## Zr$_2$Ti$_2$Ag (#65), superlattice, 1/1 stacking
r²SCAN results
electronic DOS in a window of about ±0.4 eV centered on the Fermi energy: 1.072 states/eV per atom

## WCo4Pt (F-43m)
EAM (force field) results
bulk modulus: 234 GPa

## Zn$_2$HfSnO$_6$ (#146), superlattice, 1/1 stacking
mBJ results
calculated E$_g$: 4.46 eV

## Cd$_2$OTe (#122)
optB86b-vdW results
remark: doubtful: it includes the strain energy of another functional's geometry
E$_f$: -0.68 eV/atom

## BaSrNi2S6 (P-6m2), 1 + 1 superlattice
r²SCAN results
calculated density: 4.225 g/cm^3
mean NN distance: 2.473 Å
a-axis length: 6.507 Å
c: 5.730 Å
average bond length from Ba to its 12 closest atoms: 3.373 Å
average bond length from Sr to its 12 closest atoms: 3.369 Å

## ReSTe (#216)
HSE results
remark: doubtful: it includes the strain energy of another functional's geometry
E$_f$: -0.46 eV/atom

## Zr4CuAs (P4/mcc)
PET-OMat-S (machine-learned potential) results
C$_{44}$: 56.79 GPa
ω$_{max}$(Γ) of the simulation cell: 237.8 cm^-1
ν$_{VRH}$: 0.342
v$_L$ (polycrystal): 4.795 km/s
speed of sound (shear waves, polycrystal): 2.347 km/s
Debye temperature from elastic constants: 291.3 K

## Ca$_2$GeSiN$_4$ (#82)
optPBE-vdW results
remark: doubtful
m$_h$* (harmonic average over directions): 1.079 m₀